DFT results

| compound | space group | system | method | remark | result |
|---|---|---|---|---|---|
| TiSi | Pnma, #62 | indium-on-titanium substitution (In$_\text{Ti}$), chemical potentials bounded by the elemental phases or spontaneous vacancy formation, competing compounds not considered | RPBE on r²SCAN geometries | not checked against measurements | In impurity formation energy in the Ti-rich limit, referenced to bulk In 4.11 eV; In impurity formation energy in the Si-rich limit, referenced to bulk In 2.63 eV |
| Ti$_{3}$SiC$_{2}$ | P6$_{3}$/mmc, #194 | antimony-on-silicon substitution (Sb$_\text{Si}$) | r2SCAN | not checked against measurements | solution energy of Sb relative to bulk Sb and bulk Si 0.34 eV |
| VSi$_{2}$ | P6$_{2}$22, #180 | interstitial phosphorus atom (P$_\text{i}$), ground-state configuration, P adjacent to 4 Si and 4 V, P2 gas as the P reservoir | PBEsol on rescaled r²SCAN geometries | not checked against measurements | E$_{sol}$ (no ZPE) 2.74 eV; dissolution energy with r2SCAN zero-point correction 2.79 eV |
| Ti$_{5}$Si$_{3}$ | P6$_{3}$/mcm, #193 | interstitial carbon atom (C$_\text{i}$), preferred site, C with 6 Ti nearest neighbors, CH$_{4}$ as C source and H$_{2}$ as by-product | RPBE on rescaled r²SCAN geometries | not checked against measurements | E$_{sol}$ (no ZPE) -0.36 eV; dissolution energy with r2SCAN zero-point correction -0.91 eV |
| IrO$_{2}$ | P4$_{2}$/mnm, #136 | indium-on-iridium substitution (In$_\text{Ir}$), chemical potentials bounded by the elemental phases or spontaneous vacancy formation, competing compounds not considered | r2SCAN | not checked against measurements | In impurity formation energy in the Ir-rich limit, referenced to bulk In -1.47 eV; In impurity formation energy in the O-rich limit, referenced to bulk In -4.33 eV |
| Ta2N | P-31m | interstitial He, most stable site, He taken from He gas | PBEsol on rescaled r²SCAN geometries | not checked against measurements | E$_{sol}$ (no ZPE) 4.60 eV; dissolution energy with r2SCAN zero-point correction 4.71 eV |
| HfB2 | P6/mmm | interstitial F, most stable site, F next to 3 Hf and 8 B, F taken from HF with release of H2 | r²SCAN+rVV10 on rescaled r²SCAN geometries | not checked against measurements | E$_{sol}$ (no ZPE) 5.82 eV; dissolution energy with r2SCAN zero-point correction 5.81 eV |
| Nb$_{4}$N$_{3}$ | I4/mmm, #139 | cadmium-on-nitrogen substitution (Cd$_\text{N}$), most favorable crystallographically distinct site | optB86b-vdW on r²SCAN geometries | not checked against measurements | dissolution energy of Cd with bulk Cd and N$_{2}$ as reference states 9.49 eV |
| ZrSi$_{2}$ | Cmcm, #63 | Ar trapped at a vacancy of Si, lowest among symmetry-inequivalent Si sites, Ar coordinated by 12 Si + 4 Zr, incl. vacancy formation, μ(Ar) from gaseous Ar, μ(Si) from elemental Si | r²SCAN+rVV10 on rescaled r²SCAN geometries | not checked against measurements | E$_{sol}$ (no ZPE) 5.33 eV; dissolution energy with r2SCAN zero-point correction 5.35 eV |
| WSi2 | I4/mmm | Ca on W's site | optB86b-vdW on r²SCAN geometries | not checked against measurements; may not be converged with the cell's size | solution energy of Ca relative to bulk Ca and bulk W 3.32 eV |
| MoN | Pnma, #62 | yttrium-on-molybdenum substitution (Y$_\text{Mo}$), chemical potentials bounded by the elemental phases or spontaneous vacancy formation, competing compounds not considered | r2SCAN | not checked against measurements; the perfect host can distort, which makes this less sure | Y impurity formation energy in the Mo-rich limit, referenced to bulk Y -0.86 eV; Y impurity formation energy in the N-rich limit, referenced to bulk Y -1.88 eV |
| nickel interstitial in amorphous Ta$_{3}$N$_{5}$ | - | for q = 0, averaged over cells with only the lowest-energy site of each counted | PBEsol on r²SCAN geometries | not checked against measurements; a learned potential made the glass; charge or spin leaves the guest in some cells; an electronic state is unsure | heat of solution relative to bulk Ni -0.21 eV; solution energy relative to a free Ni atom -5.67 eV |
| Ta | P4$_{2}$/mnm, #136 | interstitial helium atom (He$_\text{i}$), minimum-energy configuration, He dissolved from the elemental gas | PBEsol on rescaled r²SCAN geometries | not checked against measurements | E$_{sol}$ (no ZPE) 3.01 eV; dissolution energy with r2SCAN zero-point correction 3.08 eV |
| NiSi$_{2}$ | Fm$\bar{3}$m, #225 | gold-on-nickel substitution (Au$_\text{Ni}$), chemical potentials bounded by the elemental phases or spontaneous vacancy formation, competing compounds not considered | optB86b-vdW on r²SCAN geometries | not checked against measurements | Au impurity formation energy in the Ni-rich limit, referenced to bulk Au 2.49 eV; Au impurity formation energy in the Si-rich limit, referenced to bulk Au 1.51 eV |
| RhSi | Pnma | Ca on Si's site | RPBE on r²SCAN geometries | not checked against measurements | solution energy of Ca relative to bulk Ca and bulk Si 2.67 eV |
| WN | Pm$\bar{3}$m, #221 | bismuth-on-nitrogen substitution (Bi$_\text{N}$) | optB86b-vdW on r²SCAN geometries | not checked against measurements | dissolution energy of Bi with bulk Bi and N$_{2}$ as reference states 9.43 eV |